Computed values

hydroxyl-terminated monoclinic HfO2 (-111) (terminal OH: 2.3 nm⁻², bridging OH: 2.3 nm⁻², H2O: 2.3 nm⁻²), Mo atom (bonded to 2 O and 2 Cl, and to 2 O of the surface) of intact adsorbed MoO2Cl2, adsorbed at an areal density of 0.76/nm² by r²SCAN ΔSCF on r²SCAN+rVV10 geometries (remark: not checked against measurements; a bond of the surface opens; less sure, as electrons probably drifted into a level that the hole pulls down; less sure for a transition metal in a compound) -> Mo 3d5/2 binding energy shift with respect to Mo bound to 2 O and 2 Cl atoms in gaseous MoO2Cl2 -2.08 eV, core-hole screening contribution to the Mo 3d5/2 BE shift (referenced to Mo with 2 O and 2 Cl bonded neighbors in MoO2Cl2 vapor) -1.91 eV